DFT results

r2SCAN+SOC gives Sn-site Al in hexagonal Nb$_4$SnC$_2$P [#187] (1 out of 4) a substitution energy of -0.26 eV.